DFT results

r2SCAN+rVV10 shifted to the HSE06 gap gives ordered K0.5Na2.5Bi (P3m1) a computed excess of the optical onset over the energy gap of 0.18 eV, an energy at which direct absorption first reaches 10 per micrometre of 1.81 eV, a direct optical absorption coefficient α at λ = 589 nm of 28 per μm and a maximum theoretical PV efficiency for a 0.5-micrometer-thick absorber (direct absorption only) of 3.1 %.

r²SCAN gives NiGeAs4 (P2_1/c) a ΔEf of -0.1 eV/atom.

r2SCAN+rVV10 predicts that CeBr3Cl (Imma) has an effective electron mass in the a direction of 4.3 m0.

r2SCAN+U predicts that FeCrIrO6 (P-31c) has a N_3d(EF) of Fe in states/(eV·Fe atom) of 0.013, a N_3d(EF) of Cr in states/(eV·Cr atom) of 0.28, a N_5d(EF) of Ir in states/(eV·Ir atom) of 0.13 and a N_2p(EF) of O in states/(eV·O atom) of 0.082.